CuNi2Mn3(PO4)6 (R3) by HSE06 => calculated band gap 1.09 eV
ordered Ta₁.₅Nb₀.₅S₃ (P6₃22) by HSE06 => calculated band gap 0.43 eV
GdZn₃N₃ (P6₃/mmc) by r2SCAN => calculated band gap 0.92 eV
Sc₃TaN₄ (R3̄m) by r2SCAN => calculated band gap 0.00 eV
Hf(CN2)2 (Pbcn) by r2SCAN+rVV10 => calculated band gap 3.30 eV
NaAg₃O₂ (Ibam) by HSE06 => calculated band gap 1.78 eV
BaZnO₂ (barium zincate) (P3₁21) by DD-RSH-CAM with spin-orbit coupling => calculated band gap 5.43 eV
ScHf5N6 (C2/m) by r2SCAN => calculated band gap 0.00 eV
CrPTe₃ (C2/m) by r2SCAN+rVV10 => calculated band gap 0.14 eV
Sr₂Y₂O₅ (Cmce) by HSE06 => calculated band gap 5.15 eV
ZrTa2N (I4/mmm) by r2SCAN => calculated band gap 0.00 eV
titanium dioxide(B) by r2SCANh => calculated band gap 4.12 eV [measured: band gap 3.0 eV (TiO2 (B), n-type)]
SrAu₂SiSe₄ (C222₁) by HSE06 => calculated band gap 1.34 eV
SrW₄O₁₂ (Im3̄m) by HSE06 => calculated band gap 0.00 eV
CsYZnTe3 (Cmcm) by HSE06 => calculated band gap 2.19 eV
Zn2SnGeN4 (Pmn21) by HSE06 => calculated band gap 1.94 eV